Relaxed structures from a DFT study of an adlayer of NH on Al-terminated D023-ZrAl3(110)

They can include metastable forms and reference structures, such as a clean host or a free molecule. Learned potentials proposed many of the starting structures, and made any amorphous part.

A slab (Al66H21N21Zr18), relaxed in rev-vdW-DF2 with the first 48 atoms held:
126
Lattice="12.1265 0 0 -0.2084 12.1247 0 0 0 25" pbc="T T F"
Al 6.063 0 6
Al 0.993 1.01 6
Al 8.05 2.021 6
Al 2.979 3.031 6
Al 10.036 4.042 6
Al 4.966 5.052 6
Al -0.104 6.062 6
Al 6.952 7.073 6
Al 1.882 8.083 6
Al 8.938 9.094 6
Al 3.869 10.104 6
Al 10.925 11.114 6
Al 3.529 0.505 7.417
Zr 10.662 1.439 7.417
Zr 5.437 2.602 7.417
Al 0.444 3.537 7.417
Al 7.502 4.546 7.417
Zr 2.508 5.481 7.417
Zr 9.41 6.644 7.417
Al 4.416 7.579 7.417
Al 11.474 8.588 7.417
Zr 6.481 9.523 7.417
Zr 1.256 10.685 7.417
Al 8.389 11.62 7.417
Al 6.063 0 8.834
Al 0.993 1.01 8.834
Al 8.05 2.021 8.834
Al 2.979 3.031 8.834
Al 10.036 4.042 8.834
Al 4.966 5.052 8.834
Al -0.104 6.062 8.834
Al 6.952 7.073 8.834
Al 1.882 8.083 8.834
Al 8.938 9.094 8.834
Al 3.869 10.104 8.834
Al 10.925 11.114 8.834
Zr 3.451 0.581 10.25
Al 10.584 1.516 10.25
Al 5.515 2.525 10.25
Zr 0.522 3.46 10.25
Zr 7.423 4.623 10.25
Al 2.43 5.558 10.25
Al 9.488 6.567 10.25
Zr 4.495 7.502 10.25
Zr 11.396 8.665 10.25
Al 6.403 9.599 10.25
Al 1.334 10.608 10.25
Zr 8.467 11.543 10.25
Al 5.794 12.067 11.54
Al 0.9 0.962 11.616
Al 8.077 2.144 11.585
Al 7.021 7.143 11.612
Al 1.923 8.096 11.564
Al 8.959 9.128 11.59
Al 2.974 3.027 11.749
Al 10.09 4.145 11.659
Al -0.061 6.066 11.677
Al 10.883 11.101 11.695
Al 4.968 5.04 11.832
Al 3.883 10.049 11.754
Al 3.139 0.598 13.033
Al 0.541 3.522 13.032
Zr 9.546 6.81 12.963
Zr 10.657 1.592 13.114
Zr 2.462 5.507 13.138
Al 11.77 8.381 13.1
Zr 1.127 10.661 13.145
Al 8.008 12.108 13.077
Zr 5.343 2.357 13.159
Al 4.543 7.47 13.156
Al 7.575 5.034 13.285
Zr 6.68 9.546 13.282
N 9.691 0.099 14.312
Al 10.371 4.362 14.319
N 4.499 0.426 14.379
N 3.133 7.201 14.394
Al 10.26 10.463 14.428
Al 4.07 10.588 14.374
N 6.803 3.837 14.495
N 5.808 7.914 14.496
N 0.367 2.316 14.569
N 10.513 8.32 14.623
Al 7.847 2.243 14.739
N 8.41 9.845 14.725
Al 4.984 4.66 14.802
N 8.17 6.376 14.79
N 9.588 2.78 14.852
Al 1.809 8.383 14.884
Al 6.276 0.116 15.047
Al 0.941 0.579 15.116
N 4.214 3.018 15.127
H 5.153 8.392 15.14
N 2.476 10.089 15.114
H 3.953 0.764 15.198
N 11.889 11.098 15.196
H 9.408 0.354 15.271
H 3.586 6.901 15.278
H 11.245 7.957 15.273
N 5.691 10.476 15.276
H 12.036 2.809 15.357
Al 2.357 2.903 15.369
H 7.963 10.451 15.426
H 6.934 4.079 15.498
N 2.013 4.749 15.454
H 8.723 5.829 15.476
Al 8.806 8.18 15.467
H 9.992 2.447 15.739
Al 0.528 5.792 15.793
H 4.754 2.522 15.853
N 11.017 5.079 15.872
Al 6.619 6.897 15.881
H 0.164 10.475 15.908
H 2.777 5.188 15.996
H 6.041 9.857 16.009
H 2.244 10.573 15.989
N 7.139 1.268 16.116
N 0.88 7.515 16.206
N 2.044 1.356 16.334
N 5.298 5.718 16.26
H 10.586 4.795 16.756
N 7.799 7.826 16.936
H 0.339 7.985 16.933
H 2.625 0.983 17.083
H 7.268 1.309 17.126
H 5.192 5.26 17.168
H 7.647 8.377 17.778

A slab (Al66H21N21Zr18), relaxed in rev-vdW-DF2 with the first 48 atoms held:
126
Lattice="12.1265 0 0 -0.2084 12.1247 0 0 0 25" pbc="T T F"
Al 6.063 0 6
Al 0.993 1.01 6
Al 8.05 2.021 6
Al 2.979 3.031 6
Al 10.036 4.042 6
Al 4.966 5.052 6
Al -0.104 6.062 6
Al 6.952 7.073 6
Al 1.882 8.083 6
Al 8.938 9.094 6
Al 3.869 10.104 6
Al 10.925 11.114 6
Al 3.529 0.505 7.417
Zr 10.662 1.439 7.417
Zr 5.437 2.602 7.417
Al 0.444 3.537 7.417
Al 7.502 4.546 7.417
Zr 2.508 5.481 7.417
Zr 9.41 6.644 7.417
Al 4.416 7.579 7.417
Al 11.474 8.588 7.417
Zr 6.481 9.523 7.417
Zr 1.256 10.685 7.417
Al 8.389 11.62 7.417
Al 6.063 0 8.834
Al 0.993 1.01 8.834
Al 8.05 2.021 8.834
Al 2.979 3.031 8.834
Al 10.036 4.042 8.834
Al 4.966 5.052 8.834
Al -0.104 6.062 8.834
Al 6.952 7.073 8.834
Al 1.882 8.083 8.834
Al 8.938 9.094 8.834
Al 3.869 10.104 8.834
Al 10.925 11.114 8.834
Zr 3.451 0.581 10.25
Al 10.584 1.516 10.25
Al 5.515 2.525 10.25
Zr 0.522 3.46 10.25
Zr 7.423 4.623 10.25
Al 2.43 5.558 10.25
Al 9.488 6.567 10.25
Zr 4.495 7.502 10.25
Zr 11.396 8.665 10.25
Al 6.403 9.599 10.25
Al 1.334 10.608 10.25
Zr 8.467 11.543 10.25
Al 5.781 12.069 11.537
Al 0.893 0.97 11.606
Al 8.083 2.172 11.583
Al 10.1 4.125 11.563
Al 7.024 7.147 11.623
Al 1.919 8.1 11.568
Al 8.963 9.116 11.612
Al 2.99 3.027 11.734
Al -0.038 6.07 11.726
Al 3.871 10.062 11.749
Al 10.874 11.101 11.688
Al 4.98 5.044 11.838
Al 3.121 0.638 13.035
Al 0.544 3.495 13.008
Al 8.136 0.059 13.118
Zr 10.639 1.575 13.111
Zr 2.478 5.484 13.101
Zr 9.584 6.763 13.082
Al 4.52 7.474 13.148
Al 11.753 8.422 13.096
Zr 1.124 10.691 13.129
Zr 5.357 2.37 13.182
Al 7.508 5.059 13.306
Zr 6.65 9.572 13.281
Al 10.172 4.214 14.09
N 9.655 0.098 14.3
N 4.467 0.467 14.393
N 3.094 7.201 14.369
Al 10.214 10.474 14.43
Al 4.046 10.633 14.363
N 5.728 7.983 14.508
N 0.325 2.319 14.553
N 6.782 3.85 14.552
N 10.454 8.441 14.631
N 8.329 9.897 14.711
Al 4.946 4.68 14.832
N 8.045 6.44 14.789
Al 7.792 2.255 14.88
N 9.553 2.737 14.949
Al 1.803 8.421 14.859
Al 6.218 0.17 15.125
Al 0.923 0.59 15.11
H 5.052 8.463 15.126
N 2.463 10.119 15.114
H 3.902 0.803 15.2
N 4.168 3.047 15.152
N 10.805 5.531 15.163
N 11.861 11.118 15.171
H 9.429 0.377 15.266
H 11.991 2.806 15.34
Al 0.447 5.923 15.293
H 3.537 6.894 15.257
H 11.205 8.103 15.279
N 5.655 10.523 15.28
Al 2.311 2.924 15.37
N 1.882 4.744 15.39
H 7.893 10.506 15.416
H 6.885 4.142 15.546
H 8.527 5.832 15.472
Al 8.727 8.238 15.453
H 10.014 2.472 15.826
H 4.696 2.555 15.891
Al 6.53 6.973 15.895
H 0.136 10.485 15.875
H 2.553 5.226 16.013
H 6.007 9.887 15.997
H 2.228 10.591 15.994
H 10.307 5.643 16.058
N 0.805 7.523 16.086
N 7.055 1.293 16.244
N 1.996 1.383 16.341
N 5.25 5.756 16.277
H 0.354 7.869 16.931
N 7.74 7.886 16.939
H 2.573 1.019 17.099
H 5.108 5.333 17.196
H 7.179 1.303 17.256
H 7.614 8.431 17.789

A slab (Al66H21N21Zr18), relaxed in rev-vdW-DF2 with the first 48 atoms held:
126
Lattice="12.1265 0 0 -0.2084 12.1247 0 0 0 25" pbc="T T F"
Al 6.063 0 6
Al 0.993 1.01 6
Al 8.05 2.021 6
Al 2.979 3.031 6
Al 10.036 4.042 6
Al 4.966 5.052 6
Al -0.104 6.062 6
Al 6.952 7.073 6
Al 1.882 8.083 6
Al 8.938 9.094 6
Al 3.869 10.104 6
Al 10.925 11.114 6
Al 3.529 0.505 7.417
Zr 10.662 1.439 7.417
Zr 5.437 2.602 7.417
Al 0.444 3.537 7.417
Al 7.502 4.546 7.417
Zr 2.508 5.481 7.417
Zr 9.41 6.644 7.417
Al 4.416 7.579 7.417
Al 11.474 8.588 7.417
Zr 6.481 9.523 7.417
Zr 1.256 10.685 7.417
Al 8.389 11.62 7.417
Al 6.063 0 8.834
Al 0.993 1.01 8.834
Al 8.05 2.021 8.834
Al 2.979 3.031 8.834
Al 10.036 4.042 8.834
Al 4.966 5.052 8.834
Al -0.104 6.062 8.834
Al 6.952 7.073 8.834
Al 1.882 8.083 8.834
Al 8.938 9.094 8.834
Al 3.869 10.104 8.834
Al 10.925 11.114 8.834
Zr 3.451 0.581 10.25
Al 10.584 1.516 10.25
Al 5.515 2.525 10.25
Zr 0.522 3.46 10.25
Zr 7.423 4.623 10.25
Al 2.43 5.558 10.25
Al 9.488 6.567 10.25
Zr 4.495 7.502 10.25
Zr 11.396 8.665 10.25
Al 6.403 9.599 10.25
Al 1.334 10.608 10.25
Zr 8.467 11.543 10.25
Al 5.781 12.07 11.537
Al 0.893 0.971 11.606
Al 8.084 2.171 11.583
Al 10.1 4.125 11.561
Al 7.024 7.147 11.622
Al 1.919 8.1 11.568
Al 8.963 9.117 11.613
Al 2.99 3.028 11.733
Al -0.037 6.071 11.729
Al 3.872 10.063 11.749
Al 10.875 11.102 11.686
Al 4.981 5.045 11.837
Al 3.12 0.64 13.035
Al 0.547 3.495 13.008
Al 8.136 0.059 13.117
Zr 10.639 1.576 13.111
Zr 2.481 5.484 13.1
Zr 9.582 6.764 13.083
Al 4.523 7.474 13.147
Al 11.75 8.426 13.096
Zr 1.123 10.695 13.129
Zr 5.355 2.372 13.184
Al 7.505 5.063 13.309
Zr 6.648 9.574 13.281
Al 10.166 4.213 14.086
N 9.655 0.099 14.299
N 4.467 0.468 14.392
N 3.095 7.204 14.366
Al 10.212 10.475 14.43
Al 4.045 10.635 14.363
N 5.729 7.985 14.508
N 0.325 2.322 14.553
N 6.781 3.852 14.553
N 10.454 8.443 14.631
N 8.328 9.899 14.711
Al 4.945 4.684 14.834
N 8.045 6.442 14.792
Al 7.791 2.256 14.88
N 9.552 2.737 14.948
Al 1.802 8.422 14.857
Al 6.218 0.171 15.123
Al 0.921 0.593 15.112
H 5.051 8.463 15.125
N 2.463 10.12 15.115
H 3.902 0.805 15.2
N 4.169 3.048 15.154
N 10.804 5.534 15.151
N 11.861 11.12 15.17
H 9.426 0.377 15.264
H 11.992 2.812 15.34
Al 0.448 5.924 15.269
H 3.536 6.896 15.255
H 11.208 8.108 15.279
N 5.654 10.524 15.28
Al 2.311 2.926 15.373
N 1.883 4.745 15.388
H 7.891 10.507 15.416
H 6.881 4.142 15.548
H 8.528 5.834 15.474
Al 8.728 8.24 15.453
H 10.011 2.473 15.826
H 4.699 2.557 15.892
Al 6.531 6.977 15.898
H 0.136 10.485 15.871
H 2.55 5.23 16.013
H 10.313 5.647 16.049
H 6.006 9.891 15.998
H 2.226 10.593 15.993
N 0.796 7.523 16.073
N 7.054 1.294 16.244
N 1.994 1.385 16.345
N 5.25 5.76 16.278
H 0.369 7.848 16.939
N 7.741 7.891 16.94
H 2.569 1.022 17.103
H 5.104 5.339 17.197
H 7.179 1.305 17.255
H 7.615 8.439 17.788

A slab (Al66H21N21Zr18), relaxed in rev-vdW-DF2 with the first 48 atoms held:
126
Lattice="12.1265 0 0 -0.2084 12.1247 0 0 0 25" pbc="T T F"
Al 6.063 0 6
Al 0.993 1.01 6
Al 8.05 2.021 6
Al 2.979 3.031 6
Al 10.036 4.042 6
Al 4.966 5.052 6
Al -0.104 6.062 6
Al 6.952 7.073 6
Al 1.882 8.083 6
Al 8.938 9.094 6
Al 3.869 10.104 6
Al 10.925 11.114 6
Al 3.529 0.505 7.417
Zr 10.662 1.439 7.417
Zr 5.437 2.602 7.417
Al 0.444 3.537 7.417
Al 7.502 4.546 7.417
Zr 2.508 5.481 7.417
Zr 9.41 6.644 7.417
Al 4.416 7.579 7.417
Al 11.474 8.588 7.417
Zr 6.481 9.523 7.417
Zr 1.256 10.685 7.417
Al 8.389 11.62 7.417
Al 6.063 0 8.834
Al 0.993 1.01 8.834
Al 8.05 2.021 8.834
Al 2.979 3.031 8.834
Al 10.036 4.042 8.834
Al 4.966 5.052 8.834
Al -0.104 6.062 8.834
Al 6.952 7.073 8.834
Al 1.882 8.083 8.834
Al 8.938 9.094 8.834
Al 3.869 10.104 8.834
Al 10.925 11.114 8.834
Zr 3.451 0.581 10.25
Al 10.584 1.516 10.25
Al 5.515 2.525 10.25
Zr 0.522 3.46 10.25
Zr 7.423 4.623 10.25
Al 2.43 5.558 10.25
Al 9.488 6.567 10.25
Zr 4.495 7.502 10.25
Zr 11.396 8.665 10.25
Al 6.403 9.599 10.25
Al 1.334 10.608 10.25
Zr 8.467 11.543 10.25
Al 0.903 0.905 11.55
Al 3.043 3.011 11.639
Al 10.064 4.114 11.646
Al 6.985 7.176 11.57
Al 1.885 8.097 11.579
Al 8.913 9.085 11.592
Al 3.818 10.042 11.589
Al 6.073 0.02 11.691
Al 8.045 2.039 11.654
Al -0.049 6.101 11.663
Al 10.93 11.053 11.71
Al 4.982 5.087 11.784
Zr 5.535 2.575 12.938
Zr 10.613 1.469 13.113
Zr 9.545 6.767 13.116
Al 11.681 8.491 13.091
Zr 6.305 9.537 13.123
Al 8.383 11.476 13.091
Al 3.183 0.789 13.165
Al 0.81 3.047 13.216
Zr 2.518 5.223 13.22
Al 4.403 7.377 13.196
Zr 1.213 10.726 13.167
Al 7.297 5.223 13.344
Al 3.795 10.487 14.095
Al 10.557 4.278 14.182
N 2.881 7.065 14.343
N 0.516 4.608 14.389
N 7.898 10.097 14.401
N 9.57 12.123 14.448
Al 10.698 10.661 14.516
Al 6.134 0.48 14.641
N 4.389 1.505 14.641
N 0.049 1.94 14.581
Al 7.882 2.403 14.552
N 6.632 3.955 14.629
N 5.394 8.181 14.608
N 7.805 6.699 14.68
N 10.326 8.784 14.75
N 9.632 2.85 14.838
Al -0.057 6.343 14.843
Al 1.682 8.339 14.926
N 5.35 10.914 14.895
Al 4.985 4.928 14.992
N 10.341 5.849 15.11
H 4.652 8.594 15.199
Al 8.541 8.572 15.25
H 7.59 10.662 15.209
H 9.228 0.272 15.28
Al 1.141 0.626 15.255
Al 3.036 2.58 15.343
H 0.811 4.224 15.304
N 3.245 4.365 15.32
H 3.311 6.818 15.255
N 2.559 9.869 15.251
H 4.238 0.849 15.437
H 11.807 2.458 15.389
H 8.281 6.106 15.378
N 0.082 11.15 15.405
H 10.969 8.4 15.468
H 6.885 4.08 15.63
H 9.887 2.424 15.737
N 7.357 1.155 15.777
H 5.56 10.439 15.779
Al 6.425 7.277 15.924
H 9.873 6.001 16.006
H 2.838 4.916 16.087
N 0.724 7.368 16.122
H 0.472 10.468 16.055
H 2.448 10.454 16.082
N 2.25 1.42 16.479
N 5.508 5.833 16.477
H 7.395 1.151 16.797
N 7.66 8.3 16.799
H 0.242 7.619 16.984
H 4.92 5.817 17.309
H 1.92 1.627 17.423
H 7.598 8.865 17.641

A slab (Al66H24N24Zr18), relaxed in rev-vdW-DF2 with the first 48 atoms held:
132
Lattice="12.1265 0 0 -0.2084 12.1247 0 0 0 25" pbc="T T F"
Al 6.063 0 6
Al 0.993 1.01 6
Al 8.05 2.021 6
Al 2.979 3.031 6
Al 10.036 4.042 6
Al 4.966 5.052 6
Al -0.104 6.062 6
Al 6.952 7.073 6
Al 1.882 8.083 6
Al 8.938 9.094 6
Al 3.869 10.104 6
Al 10.925 11.114 6
Al 3.529 0.505 7.417
Zr 10.662 1.439 7.417
Zr 5.437 2.602 7.417
Al 0.444 3.537 7.417
Al 7.502 4.546 7.417
Zr 2.508 5.481 7.417
Zr 9.41 6.644 7.417
Al 4.416 7.579 7.417
Al 11.474 8.588 7.417
Zr 6.481 9.523 7.417
Zr 1.256 10.685 7.417
Al 8.389 11.62 7.417
Al 6.063 0 8.834
Al 0.993 1.01 8.834
Al 8.05 2.021 8.834
Al 2.979 3.031 8.834
Al 10.036 4.042 8.834
Al 4.966 5.052 8.834
Al -0.104 6.062 8.834
Al 6.952 7.073 8.834
Al 1.882 8.083 8.834
Al 8.938 9.094 8.834
Al 3.869 10.104 8.834
Al 10.925 11.114 8.834
Zr 3.451 0.581 10.25
Al 10.584 1.516 10.25
Al 5.515 2.525 10.25
Zr 0.522 3.46 10.25
Zr 7.423 4.623 10.25
Al 2.43 5.558 10.25
Al 9.488 6.567 10.25
Zr 4.495 7.502 10.25
Zr 11.396 8.665 10.25
Al 6.403 9.599 10.25
Al 1.334 10.608 10.25
Zr 8.467 11.543 10.25
Al 12.007 6.067 11.507
Al 0.977 0.965 11.638
Al 2.864 3.065 11.612
Al 1.824 8.112 11.624
Al 8.94 9.053 11.614
Al 10.992 11.135 11.56
Al 6.101 0.083 11.691
Al 8.176 1.951 11.736
Al 10.148 4.067 11.696
Al 4.977 5.194 11.706
Al 6.964 7.098 11.765
Al 3.801 10.174 11.779
Zr 2.447 5.519 12.945
Al 11.5 8.546 12.973
Al 7.542 4.556 13.076
Zr 1.137 10.621 13.116
Al 3.203 0.487 13.2
Zr 5.058 2.882 13.226
Al 0.476 3.506 13.162
Zr 9.397 6.764 13.183
Al 4.19 7.837 13.161
Zr 6.495 9.744 13.188
Zr 10.821 1.335 13.314
Al 9.473 10.688 13.596
N 5.673 8.119 14.338
N 4.482 1.16 14.397
N 6.823 3.329 14.361
N 8.871 5.033 14.41
N 11.265 7.26 14.403
Al 6.042 0.158 14.454
Al 8.159 2.026 14.549
N 1.133 4.808 14.472
N 3.34 6.753 14.493
N 0.683 2.117 14.659
Al 10.373 4.045 14.683
N 7.978 10.306 14.704
Al 6.986 6.932 14.795
N 10.321 11.832 14.836
Al 4.611 5.504 14.995
N 2.176 11.838 14.998
N 3.97 3.794 15.11
H 11.894 8.991 15.092
N 5.274 10.659 15.117
N 9.867 2.371 15.181
H 6.619 3.833 15.239
H 2.704 7.067 15.241
H 10.679 7.673 15.15
H 5.205 8.435 15.199
H 1.399 11.184 15.245
H 7.769 11.243 15.19
H 4.088 1.397 15.318
H 0 2.529 15.324
Al 2.137 3.473 15.347
H 8.353 5.059 15.302
N 0.386 9.786 15.313
H 9.77 0.118 15.411
Al 0.228 6.121 15.42
N 7.423 0.69 15.524
N 8.596 7.534 15.461
Al 3.541 10.688 15.561
H 4.42 3.288 15.888
Al 8.786 9.249 15.935
H 5.878 10.311 15.868
N 6.075 5.883 15.968
Al 1.404 1.019 16.133
H 10.144 1.919 16.058
H 8.994 6.847 16.106
Al 11.24 10.948 16.236
N 11.14 4.876 16.27
H 7.252 0.832 16.522
Al 1.461 8.853 16.494
H 6.417 5.304 16.733
N 1.093 7.12 16.689
H 11.688 4.221 16.845
N 2.066 2.533 16.89
H 10.419 5.254 16.894
N 3.017 9.622 16.903
N 9.969 9.905 17.075
N 0.159 12.082 17.157
H 1.584 6.615 17.432
H 3.725 9.042 17.356
H 2.639 2.641 17.723
H 10.229 9.395 17.921
H 0.111 0.325 18.072

A slab (Al66H24N24Zr18), relaxed in rev-vdW-DF2 with the first 48 atoms held:
132
Lattice="12.1265 0 0 -0.2084 12.1247 0 0 0 25" pbc="T T F"
Al 6.063 0 6
Al 0.993 1.01 6
Al 8.05 2.021 6
Al 2.979 3.031 6
Al 10.036 4.042 6
Al 4.966 5.052 6
Al -0.104 6.062 6
Al 6.952 7.073 6
Al 1.882 8.083 6
Al 8.938 9.094 6
Al 3.869 10.104 6
Al 10.925 11.114 6
Al 3.529 0.505 7.417
Zr 10.662 1.439 7.417
Zr 5.437 2.602 7.417
Al 0.444 3.537 7.417
Al 7.502 4.546 7.417
Zr 2.508 5.481 7.417
Zr 9.41 6.644 7.417
Al 4.416 7.579 7.417
Al 11.474 8.588 7.417
Zr 6.481 9.523 7.417
Zr 1.256 10.685 7.417
Al 8.389 11.62 7.417
Al 6.063 0 8.834
Al 0.993 1.01 8.834
Al 8.05 2.021 8.834
Al 2.979 3.031 8.834
Al 10.036 4.042 8.834
Al 4.966 5.052 8.834
Al -0.104 6.062 8.834
Al 6.952 7.073 8.834
Al 1.882 8.083 8.834
Al 8.938 9.094 8.834
Al 3.869 10.104 8.834
Al 10.925 11.114 8.834
Zr 3.451 0.581 10.25
Al 10.584 1.516 10.25
Al 5.515 2.525 10.25
Zr 0.522 3.46 10.25
Zr 7.423 4.623 10.25
Al 2.43 5.558 10.25
Al 9.488 6.567 10.25
Zr 4.495 7.502 10.25
Zr 11.396 8.665 10.25
Al 6.403 9.599 10.25
Al 1.334 10.608 10.25
Zr 8.467 11.543 10.25
Al 2.964 3.097 11.535
Al 10.961 11.157 11.542
Al 0.95 0.966 11.55
Al 8.155 1.931 11.645
Al 11.985 6.027 11.648
Al 8.869 9.088 11.613
Al 6.048 0.102 11.695
Al 10.125 3.997 11.727
Al 4.951 5.051 11.719
Al 6.888 7.099 11.715
Al 1.824 8.17 11.79
Al 3.784 10.191 11.789
Al 3.22 0.585 12.944
Al 7.388 4.455 13.018
Al 4.436 7.569 13.045
Al 11.266 8.877 13.065
Zr 1.121 10.773 13.105
Zr 5.077 2.666 13.196
Zr 2.318 5.521 13.188
Zr 9.196 6.738 13.151
Zr 6.415 9.811 13.229
Zr 10.872 1.312 13.365
Al 1.357 2.699 13.521
Al 9.226 10.914 13.487
N 6.973 2.972 14.15
N 10.875 7.457 14.223
N 8.635 5.037 14.343
N 4.333 0.968 14.372
N 3.871 6.319 14.377
N 5.609 8.249 14.374
Al 10.121 3.968 14.531
Al 11.967 6.025 14.46
Al 8.225 1.704 14.596
Al 5.98 0.232 14.676
N 1.792 4.088 14.738
N 7.906 10.354 14.722
N 0.361 1.788 14.822
Al 1.728 8.467 14.797
N 10.274 11.763 14.803
Al 5.065 5.056 14.881
Al 6.85 7.022 14.855
N 0.152 9.61 14.887
N 1.378 6.724 15.048
Al 3.522 10.543 14.97
H 6.856 3.365 15.1
H 10.486 7.72 15.137
H 4.939 8.47 15.144
N 5.31 10.69 15.1
N 1.987 11.579 15.116
N 9.819 2.294 15.161
H 8.113 5.1 15.231
H 3.648 6.926 15.185
H 11.763 8.783 15.216
H 3.841 1.138 15.259
H 0.888 4.26 15.275
H 7.666 11.199 15.278
H 12.08 2.528 15.421
N 4.566 3.41 15.413
N 8.491 7.548 15.393
H 9.876 0.095 15.506
N 11.368 4.74 15.582
H 1.539 10.86 15.716
N 7.215 0.874 15.835
H 1.839 6.285 15.845
N 3.146 8.958 15.803
Al 2.869 3.275 15.938
Al 8.744 9.237 15.873
H 5.728 10.178 15.876
H 5.222 2.893 16.01
N 6.197 5.824 16.03
H 8.912 6.844 16.005
H 10.236 2.028 16.056
Al 11.262 10.775 16.092
Al 1.309 0.801 16.152
H 11.176 4.938 16.565
H 7.498 0.366 16.673
H 6.714 5.352 16.769
H 3.077 8.906 16.823
N 10.011 9.75 16.968
N 2.303 2.053 17.056
N 0.106 11.825 17.171
H 10.273 9.259 17.821
H 2.821 1.754 17.881
H 11.884 12.061 18.098

A slab (Al66H24N24Zr18), relaxed in rev-vdW-DF2 with the first 48 atoms held:
132
Lattice="12.1265 0 0 -0.2084 12.1247 0 0 0 25" pbc="T T F"
Al 6.063 0 6
Al 0.993 1.01 6
Al 8.05 2.021 6
Al 2.979 3.031 6
Al 10.036 4.042 6
Al 4.966 5.052 6
Al -0.104 6.062 6
Al 6.952 7.073 6
Al 1.882 8.083 6
Al 8.938 9.094 6
Al 3.869 10.104 6
Al 10.925 11.114 6
Al 3.529 0.505 7.417
Zr 10.662 1.439 7.417
Zr 5.437 2.602 7.417
Al 0.444 3.537 7.417
Al 7.502 4.546 7.417
Zr 2.508 5.481 7.417
Zr 9.41 6.644 7.417
Al 4.416 7.579 7.417
Al 11.474 8.588 7.417
Zr 6.481 9.523 7.417
Zr 1.256 10.685 7.417
Al 8.389 11.62 7.417
Al 6.063 0 8.834
Al 0.993 1.01 8.834
Al 8.05 2.021 8.834
Al 2.979 3.031 8.834
Al 10.036 4.042 8.834
Al 4.966 5.052 8.834
Al -0.104 6.062 8.834
Al 6.952 7.073 8.834
Al 1.882 8.083 8.834
Al 8.938 9.094 8.834
Al 3.869 10.104 8.834
Al 10.925 11.114 8.834
Zr 3.451 0.581 10.25
Al 10.584 1.516 10.25
Al 5.515 2.525 10.25
Zr 0.522 3.46 10.25
Zr 7.423 4.623 10.25
Al 2.43 5.558 10.25
Al 9.488 6.567 10.25
Zr 4.495 7.502 10.25
Zr 11.396 8.665 10.25
Al 6.403 9.599 10.25
Al 1.334 10.608 10.25
Zr 8.467 11.543 10.25
Al 11.991 6.08 11.502
Al 2.872 3.084 11.586
Al 8.944 9.037 11.564
Al 11.036 11.107 11.608
Al 6.105 0.052 11.712
Al 8.153 1.945 11.709
Al 10.135 4.067 11.702
Al 4.97 5.165 11.749
Al 1.817 8.137 11.685
Al 3.829 10.081 11.651
Al 1.055 0.96 11.753
Al 6.909 7.091 11.774
Al 3.592 0.193 12.933
Al 7.498 4.459 13.045
Zr 2.398 5.522 12.951
Al 11.553 8.535 13.025
Zr 6.577 9.708 13.03
Al 0.37 3.53 13.146
Zr 5.021 2.763 13.236
Zr 9.321 6.805 13.235
Zr 10.778 1.27 13.336
Al 4.103 7.929 13.302
Zr 1.122 10.701 13.498
Al 9.406 10.595 13.589
N 6.765 3.257 14.348
N 4.444 1.023 14.387
N 1.081 4.788 14.438
N 8.727 5.066 14.38
N 11.181 7.238 14.427
Al 8.001 1.876 14.534
N 3.341 6.67 14.523
N 5.508 8.494 14.457
N 0.507 2.131 14.657
Al 10.171 4 14.659
Al 6.745 7.128 14.73
N 7.86 10.31 14.683
N 10.23 11.769 14.817
Al 4.578 5.315 14.862
Al 5.57 11.95 14.942
H 2.772 0.349 15.009
N 9.709 2.3 15.131
N 3.862 3.638 15.133
H 3.987 1.43 15.212
H 6.617 3.817 15.211
H 8.123 5.145 15.217
H 10.624 7.662 15.192
H 11.717 9.011 15.223
H 7.698 11.273 15.15
H 11.976 2.626 15.291
H 2.74 6.969 15.31
H 5.156 9.054 15.255
H 9.69 0.094 15.377
Al 2.009 3.429 15.365
Al 0.128 6.045 15.404
N 8.417 7.549 15.437
N 0.228 9.764 15.514
N 1.9 11.841 15.463
N 7.304 0.592 15.595
N 6.097 5.733 15.748
H 4.321 3.199 15.947
Al 8.614 9.253 15.948
H 10.028 1.899 16.022
H 8.723 6.828 16.096
N 11.02 4.794 16.216
Al 1.021 1.067 16.296
Al 11.056 10.949 16.334
N 4.78 10.965 16.277
H 7.394 0.697 16.609
Al 3.03 10.889 16.572
H 6.001 5.981 16.739
N 0.998 6.985 16.705
H 11.571 4.133 16.786
H 10.316 5.188 16.85
Al 1.145 8.756 16.757
N 1.733 2.626 16.955
H 5.405 10.575 16.986
N 9.758 9.893 17.127
N 11.95 0.183 17.281
H 1.442 6.454 17.457
N 2.325 9.693 17.703
H 2.251 2.751 17.823
H 9.946 9.451 18.026
H 11.597 0.509 18.176
H 2.97 9.198 18.321
